Simulation summary

[DFT (PBE)] half-Heusler NiMnSb [F-43m], (110) surface, 6.3 Å film (remark: doubtful): density of states within about 0.2 eV of the Fermi level = 0.376 states/eV per atom, spin polarisation near the Fermi level = 39.28 %
[DFT (PBEsol)] TiS, thin film exposing the (11-20) face, approx. thickness 11 Å, O instead of the outermost S: density of states within about 0.2 eV of the Fermi level = 0.532 states/eV per atom